We ran MACE-MPA-0+D3(BJ) (machine-learned potential) on fluorite-type SiO$_2$ and found that its energy relative to the P3221 phase is 1052 meV per atom.